DFT results

PBEsol+DMFT predicts that a neutral vanadium monovacancy (v_V) (next to 1 S and 5 Se) in Mo2V2S5Se3 (space group #6) (24 atoms per supercell) has a maximum long-time d-shell magnetic moment in the paramagnetic phase of 0.258 Bohr magnetons and a maximum instantaneous local moment of a d shell of 1.827 Bohr magnetons.
PBEsol+DMFT predicts that Ir3Co4 (space group #160) has a maximum long-time d-shell magnetic moment in the paramagnetic phase of 0.893 Bohr magnetons and a maximum instantaneous local moment of a d shell of 1.659 Bohr magnetons.
PBEsol+DMFT predicts that the (10-10) surface of BaCrS3 (space group P63/mmc) (5.7 Å film) has a maximum long-time d-shell magnetic moment in the paramagnetic phase of 2.199 Bohr magnetons and a maximum instantaneous local moment of a d shell of 2.659 Bohr magnetons.
PBEsol+DMFT predicts that VMoO5 (vanadyl molybdate) (space group #8) has a maximum long-time d-shell magnetic moment in the paramagnetic phase of 0.322 Bohr magnetons and a maximum instantaneous local moment of a d shell of 1.559 Bohr magnetons.